ordered Mg0.25Cd0.25Zn0.5Te (R3m) was studied in r2SCAN, where its atomic volume equals 31.5 A^3/atom. TiTaSi2 (Pmc21) was studied in PET-OMat-S (machine-learned potential), where its atomic volume equals 15.1 A^3/atom.